Al4AsN3 [P-43m]
functional: PET-OMat-S (machine-learned potential)
volume: 13 Å3/atom